Crystal; System; Theory; Remark; Result
Se at the site of a nitrogen dangling bond with three Ga neighbours, near the interface of SiO2 grown on the polar faces of GaN; 1.0 Å into the GaN from interface 2, the N face, (000-1), of GaN against SiO2; hybrid DFT (HSE06); "one site in one model; a metastable level; this method missed its lab check"; E_t − E_v (+1/0), GaN 0.23 eV
Ga vacancy near the interface between HfO2 and GaN(0001); 6.1 Å into the GaN from interface 1, the Ga face, (0001), of GaN against HfO2, at a site bonded to 4 N; DFT (r2SCAN); "one site in one model; the same calculation in HSE06 missed its lab check"; E_t − E_v (0/-1), GaN 0.93 eV